| Formula | Symmetry | System | Theory | Result |
|---|---|---|---|---|
| Li2CuSb | F-43m | +2% uniaxial strain along [111] | DFT (PBEsol) | lowest optical phonon at the zone centre (negative if imaginary) 112.1 cm⁻¹; mean lattice thermal conductivity at 300 K 3.375 W/(m K); lattice thermal conductivity across the c axis at 300 K 3.509 W/(m K); lattice thermal conductivity along the c axis at 300 K 3.107 W/(m K); mean lattice thermal conductivity at 300 K with a single isotope of each element 3.400 W/(m K) |
| KTaO3 | Pm-3m | -1.2% biaxial strain in the (001) plane | DFT (PBEsol) | lowest optical phonon at the zone centre (negative if imaginary) -81.20 cm⁻¹ |